Calculated properties

r²SCAN run on MnW8 [I4/mmm] finished: imaginary part of the dielectric constant due to interband transitions at 0.5 eV = 86, imaginary part of the dielectric constant due to interband transitions at 0.75 eV = 66, imaginary part of the dielectric constant due to interband transitions at 1 eV = 48, imaginary part of the dielectric constant due to interband transitions at 1.25 eV = 35, imaginary part of the dielectric constant due to interband transitions at 1.5 eV = 30, imaginary part of the dielectric constant due to interband transitions at 2 eV = 23
r²SCAN run on MgZn2Al3 [Immm] finished: imaginary part of the dielectric constant due to interband transitions at 0.5 eV = 64, imaginary part of the dielectric constant due to interband transitions at 0.75 eV = 57, imaginary part of the dielectric constant due to interband transitions at 1 eV = 51, imaginary part of the dielectric constant due to interband transitions at 1.25 eV = 49, imaginary part of the dielectric constant due to interband transitions at 1.5 eV = 50, imaginary part of the dielectric constant due to interband transitions at 2 eV = 47
r²SCAN run on In2Nb5 [C2/m] finished: elastic constant C11 = 207 GPa, elastic constant C12 = 119 GPa, elastic constant C13 = 114 GPa, elastic constant C22 = 198 GPa, elastic constant C23 = 144 GPa, elastic constant C33 = 204 GPa
r²SCAN run on ordered SrIn0.5Al3.5 [P-4m2] finished: average interband contribution to Im(ε) in the 800–2500 nm range = 20
r²SCAN run on CoLa3Ca [C2/m] finished: ρλ figure of merit along the worst transport axis = 39.9 ×10⁻¹⁶ Ω m², spin polarization P of the electric current = -29 %
r²SCAN+U+rVV10 shifted to the HSE06 gap run on MoTl3Cl7 [Cm] finished: RI (long-wavelength limit) = 2.15, high-frequency dielectric constant = 4.63, optical constant n at 589 nm = 2.02, long-wavelength refractive-index anisotropy = 0.297, Δn at 589 nm = 0.613, lowest photon energy with direct absorption coefficient α_dir ≥ 1 μm⁻¹ = 1.31 eV
r²SCAN with spin–orbit coupling run on Sn2P2S6 [R-3] finished: valence-band spin-splitting energy = 0.00 meV, valence-band spin-splitting constant = 0.00 eV Å, conduction band spin-splitting energy = 0.00 meV, k-linear conduction-band spin-splitting coefficient = 0.00 eV Å
r²SCAN run on Y2Ge2O7 [P-1] finished: ΔHf = -2.82 eV atom⁻¹
r²SCAN run on Zr2Sc3Si3 [P63/mcm] finished: electric field gradient Vzz at Sc = -2.52 ×10²¹ V/m², electric field gradient asymmetry η at the scandium nucleus = 0.70, magnitude of e²qQ/h at the Sc site = 13.4 MHz, Sc NQR frequency ν_NQR (highest line) = 2.73 MHz, electric field gradient Vzz at Zr = -2.21 ×10²¹ V/m², electric field gradient asymmetry η at the zirconium nucleus = 0.00
r²SCAN+rVV10 shifted to the HSE06 gap run on CuI2Cl [P21/m] finished: n(589 nm) at 36° from the a axis = 2.12, index of refraction along b at a wavelength of 589 nm = 4.03, principal refractive index at 589 nm (axis inclined 48° to c) = 4.50
HSE06 run on CrNiO4 [C2/m] finished: calculated minimum direct energy gap = 3.27 eV
r²SCAN+rVV10 run on ZrAg2Fr2Se4 [C222] finished: mean Bader atomic volume of francium = 41.2 Å^3, mean Bader atomic volume of silver = 23.4 Å^3, mean Bader atomic volume of zirconium = 15.0 Å^3, mean Bader atomic volume of selenium = 36.0 Å^3
r²SCAN+rVV10 run on PbCs2ICl3 [I4mm] finished: number of electrons in occupied 5p states per Cs atom = 6.0, occupied Cs 5p band center relative to the valence band maximum = -7.63 eV, number of electrons in occupied 6s states per Pb atom = 1.9, occupied Pb 6s band center relative to the valence band maximum = -6.51 eV, number of electrons in occupied 6p states per Pb atom = 1.4, number of electrons in occupied 5p states per I atom = 5.6
r²SCAN run on PdRu5Zr6 [Immm], 99Ru Mössbauer spectrum finished: site-averaged isomer shift δIS (rel. to Ru metal) = -0.01 mm/s
r²SCAN run on YCuZn11 [C2/m] finished: calculated VBM–CBM gap = 0.00 eV
r²SCAN+rVV10 run on C6H4BrN3O4 [P21/c] finished: mean Bader atomic volume of carbon = 9.3 Å^3, mean Bader atomic volume of hydrogen = 4.0 Å^3, mean Bader atomic volume of oxygen = 15.6 Å^3, mean Bader atomic volume of nitrogen = 10.2 Å^3, mean Bader atomic volume of bromine = 32.9 Å^3